Calculated properties

C5H5ClCuN3O2 [P21/c] by r²SCAN+rVV10 -> calculated minimum vertical gap between the valence and conduction bands 0.74 eV
Cs2MnPdBr6 [Fm-3m] by r²SCAN+U+rVV10 -> calculated minimum vertical gap between the valence and conduction bands 0.73 eV
PoSeS [No. 11] by r²SCAN+rVV10 -> calculated minimum vertical gap between the valence and conduction bands 0.79 eV, calculated SOC-corrected band gap 0.12 eV
ordered Cs2.75Li0.25MnO4 [No. 121] by r²SCAN+U -> calculated minimum vertical gap between the valence and conduction bands 2.27 eV